| Formula | Space group | Case | Functional | Result |
|---|---|---|---|---|
| tetragonal PbMgSSe | P4/mmm | - | HSE06 | theoretical band gap 0.0 eV |
| tetragonal SrCs$_{2}$F$_{4}$ | I4/mmm | -1% (001) biaxial strain | BLYP | energy relative to the unstrained cell 0.971 meV/atom; mean in-plane stress, positive in tension -0.598 GPa |